When the Si_Al-v_Al associate in alpha-alumina (charge -1, spin 1/2, about C1 symmetry, nucleus: Al with 6 O at 1.83 to 1.97 Å, 1.87 Å from the atom with the most spin) is calculated with PBEsol on HSE06 geometries (remark: the isotropic part lacks core polarization), the isotropic ²⁷Al HFCC is -18.6 MHz and the b(²⁷Al) = (A∥ − A_iso)/2 is 0.90 MHz. We ran ωB97M-V/C-PCM//B3LYP-D4 on the aqueous SiH(SiH3)2-GeH3 + F⁻ reaction (Si–Ge cleavage, SiGe cluster model) (explicit solvation by 3 further H2O, 1 mol dm⁻³ etchant, by an associative mechanism) (remark: this method missed its lab check) and found that its Gibbs free energy of the reactant complex relative to the separated reactants at 25 °C is 43.6 kJ mol⁻¹, its ΔG‡(TS1) vs. separated reactants (Si–F formation, 25 °C) is 49.2 kJ mol⁻¹, its ΔG(INT1, adduct) at 25 °C relative to separated reactants is 42.9 kJ mol⁻¹, its Gibbs free energy change at 25 °C from the separated reactants to the second intermediate, with the bond broken and a new group bonded to the central atom is 72.6 kJ mol⁻¹, its TS3 free energy relative to the reactants at infinite separation (Si-O bond-forming step with H transfer, T = 25 °C) is 82.7 kJ mol⁻¹ and its ΔG of the product complex vs. separated reactants (25 °C) is -4.0 kJ mol⁻¹. We ran r2SCAN + Boltzmann transport with electron-phonon scattering on L21 Cu2InZr (remark: this method missed its lab check) and found that its resistivity due to electron-phonon scattering at 295 K is 15.5 μΩ·cm and its electron mean free path λ at 295 K, from the ρλ product and the phonon-limited resistivity is 8.44 nm. We ran GGA-PBEsol on ZrO2 in the tetragonal P42/nmc structure with La replacing 6.25% of the cations, charge-balanced by vacancies on 1.56% of the O sites (in-plane lattice fixed to the polar phase's (111) plane at +2% biaxial strain, most stable orientation of this phase, one Zr30La2O63 special quasirandom structure) (remark: the same calculation in r2SCAN+rVV10 missed its lab check; the tetragonal cell is distorted, and is tetragonal only on average) and found that its mean static dielectric constant at fixed strain is 39.5, its static permittivity normal to the film at fixed strain, with its fourfold axis at about 55° to the film's normal is 29.9, its smallest principal component of the clamped static dielectric tensor is 22.4, its median principal value of the static relative permittivity tensor, constant strain is 34.5 and its highest principal static k value at fixed strain is 61.5. When the reaction WOF* → WF* + O* on W(110) is calculated with RPBE//rev-vdW-DF2, the activation energy from the adsorbed reactant is 0.94 eV. When the Al(iPrAMD)Cl2 adsorbate on (110)-oriented CoAl with a mixed Al–Co outermost layer (iPr-amd: N,N'-diisopropylacetamidinate) is calculated with optB88-vdW//rev-vdW-DF2 (remark: the same calculation in rev-vdW-DF2 missed its lab check; the program warned about an electronic state), the adsorption energy E_ads (negative = bound) is -1.60 eV and the formation energy referenced to solid Al and gas-phase CH4, NH3, HCl and H2 is 1.04 eV. When the loss of one H atom from adsorbed CH3CH(CH3)OH to the Cu(111) surface, leaving CH3C(CH3)OH* and H* is calculated with harmonic transition-state theory on rev-vdW-DF2 (remark: this method missed its lab check on barriers; the saddle is mainly another motion than the bond's breaking), the log10 of the forward rate constant in s⁻¹ at 200 °C is 0.4, the log10 of the forward rate constant in s⁻¹ at 300 °C is 2.6, the log10 of the forward rate constant in s⁻¹ at 400 °C is 4.1, the log10 of the reverse rate constant in s⁻¹ at 300 °C, per site at unit coverages is 10.5 and the reactive sticking coefficient at 300 °C (log10) is -9.3. When trisilylamine adsorbed on TiN(111), with a full layer of O in the places of the next N (molecular adsorbate, areal density 1.08 nm⁻²) is calculated with r2SCAN+rVV10 (remark: an idealized termination), the substrate deformation energy E_def,sub is 0.00 eV, the adsorbate distortion energy is 0.06 eV, the adsorbate-surface interaction energy E_int at the adsorbed geometry is -0.58 eV and the non-local van der Waals contribution to the adsorption energy is -0.43 eV. When the aqueous equilibrium [Ru(H2O)6]³⁺ + C7H3NO4²⁻ ⇌ [Ru(C7H3NO4)(H2O)3]⁺ + 3 H2O (ligand, in any protonation state: dipicolinate) is calculated with ωB97M-V/C-PCM//B3LYP-D4 with no outer waters (remark: the same calculation in ωB97M-V/SMD missed its lab check), the log₁₀ K_bind (25 °C) is 52.1. When a C atom (bonded to 3 H and C; one of 2 alike) of intact adsorbed AlMe2(OiPr) on Ir(111) slab with a p(2×2) array of O adatoms in threefold fcc positions (¼ monolayer) (at a coverage of 0.98/nm²) is calculated with r2SCAN on r2SCAN+rVV10 geometries (remark: at best metastable, as a reacted form is lower), the Bader charge on C in the ground state is 0.03 e, the QTAIM charge of C in the presence of the core hole, including the hole's charge is -1.10 e and the increase in the adsorbate's Bader electron population with the core hole (an overestimate of the charge transfer) is 0.30. We ran HSE06 on r2SCAN geometries on an H atom (of a hydroxyl; nearest O at 1.000 and 1.63 Å; its O has Zn at 1.97 Å (which has 6 O), Ga at 2.17 Å (5 O), In at 2.22 Å (5 O)) at interstitial H (charge -1; as a hydroxyl; nearest metals Zn at 2.5 Å, Zn at 2.5 Å, Zn at 2.6 Å, Ga at 2.7 Å and In at 2.8 Å) in In-Ga-Zn oxide (amorphous, 1:1:2 metal atomic ratio) (remark: such values missed their lab check, which had only other elements; a learned potential made the glass; metals trap two of the electrons, and in HSE06 such forms are almost never as stable as charge +1; includes a lasting rearrangement of the glass) and found that its C_Q (e²qQ/h) of ²H is 0.188 MHz and its quadrupolar asymmetry is 0.03. When the silyl-transfer reaction TiBr4 + SiHCl3 → Ti(SiCl3)Br3 + HBr in the gas phase is calculated with transition-state theory with Eckart tunneling on r2SCAN-D4//ωB97X-D3(BJ) (remark: not checked against measurements), the log10(k∞/cm³ molecule⁻¹ s⁻¹) at 100 °C is -41.9, the log10(k∞/cm³ molecule⁻¹ s⁻¹) at 200 °C is -35.9, the log10(k∞/cm³ molecule⁻¹ s⁻¹) at 300 °C is -32.0 and the log10(k∞/cm³ molecule⁻¹ s⁻¹) at 400 °C is -29.3. When Ge:ZrO2, monoclinic P21/c, with Ge on 3.12% of cation sites and uncompensated V_O on 3.12% of O sites (unstressed, disorder represented by a single Zr31GeO62 quasirandom cell) is calculated with HSE (remark: not checked against measurements), the shortest pseudocubic lattice parameter is 5.144 Å, the bpc (apc ≤ bpc ≤ cpc) is 5.196 Å and the largest pseudocubic lattice parameter is 5.328 Å. We ran ωB97M-V/SMD//B3LYP-D4 on Si–Ge hydrolysis (cluster: SiH2F-GeH3, model for: SiGe, reagent and solvent: water) (3 additional explicit water molecules, pure water, associative mechanism) (remark: this method missed its lab check; in ωB97M-V/SMD it lies below a neighboring minimum, so is no barrier from that side) and found that its Gibbs energy change at 25 °C on going from the separated reactants to transition state 1 (Si-O formation accompanied by 2 H transfers) is 67.7 kJ mol⁻¹. We ran optB88-vdW//rev-vdW-DF2 on Co(CH2CHCH2)(CO)3 adsorbed on Si-terminated CoSi2(111) (remark: the same calculation in rev-vdW-DF2 missed its lab check on binding energies; an adsorbed state has a lower form, perhaps behind a barrier) and found that its harmonic ΔG_ads at 200 °C, 10 Pa is 0.63 eV, its harmonic ΔG_ads at 300 °C, 10 Pa is 0.90 eV and its harmonic ΔG_ads at 400 °C, 10 Pa is 1.16 eV. We ran r2SCAN+rVV10 on the etch step (*Si)2(*SiBr)SiBr + HBr(g) → (*Si)(*SiBr)SiBr2 + *SiH (HBr breaking the Si-Si back bond) on (2×1)-reconstructed Si(100) carrying one Br on every dimer atom (periodic surface cell, 1.18 nm² in area) (remark: this method missed its lab check on barriers; a higher saddle may lie on the way; other bonds change too) and found that its Ea from the adsorbed state is 2.17 eV, its relative energy of the transition state, with the separated reactants as zero is 1.96 eV and its largest cumulative energy rise between any state and a later one on the reaction pathway is 2.17 eV.